Calculated properties

Sb₂Se₂Te in R3̄m, -2% uniaxial strain along [0001] by r2SCAN+D4 -> strain energy Es 1.149 meV atom⁻¹, σ (uniaxial, tension positive) -0.605 GPa
LiTiPb₂O₆ in R3 by hybrid DFT (HSE06) -> density of electronic states g(E) within roughly 0.2 eV on either side of the Fermi level 0.184 states/eV per atom
Fe₅Ge in P3̄m1, -0.5% biaxial strain in the (11-20) plane by DFT (r2SCAN) -> density of electronic states g(E) within roughly 0.2 eV on either side of the Fermi level 0.647 states/eV per atom, spin polarization around the Fermi energy -38.79 %, maximum site-projected spin moment 2.604 Bohr magnetons
GaBSb₂ in Aem2 by r2SCAN+rVV10 -> density of electronic states g(E) within roughly 0.2 eV on either side of the Fermi level 0.296 states/eV per atom
LaGe₂BiO₆ in R3̄m by DFT (r2SCAN) -> reciprocal of the direction-averaged inverse hole effective mass 3.802 m₀
Hf₂CrMn in Fm3̄m, -2% uniaxial strain along [111] by DFT-PBEsol -> magnetization M 0.62 μB/atom
ordered GaAs₀.₂Sb₀.₈ in I4̄, on the lattice of In5AsSb4 by DFT (r2SCAN) -> calculated E_gap 0.00 eV; vs experiment: unstrained GaAs0.2Sb0.8 (alloy, F-43m): band gap = 0.68 eV (polycrystal, 300 K, optical)
LiNbCoAl in F4̄3m by DFT-PBEsol -> lowest zone-center optical phonon frequency (negative if imaginary) 232.5 cm^-1, strong-absorption onset (α = 10 μm⁻¹) 1.231 eV, optical reflectivity at a wavelength of 589 nm 67.73 %, optical constant n at 589 nm 5.221, imaginary part of the refractive index at 589 nm 5.101, optical constant n at 193 nm 1.589